DFT results

low-density amorphous InGaZnO₄ (5.53 g/cm³), O atom (bonded to 3 In and 1 Zn; 2.96 Å from the defect) at an O vacancy holding one H (charge +1; as H on metal; the missing O was bonded to 3 In and 1 Ga; nearest metals Ga at 1.9 Å, In at 2.3 Å, In at 2.4 Å, In at 2.5 Å and In at 3.0 Å) by DFT-r2SCAN (remark: such values missed their lab check; a learned potential made the glass; the sign means little, as η is near 1) -> quadrupole coupling C_Q of ¹⁷O -1.77 MHz, field-gradient asymmetry η 0.97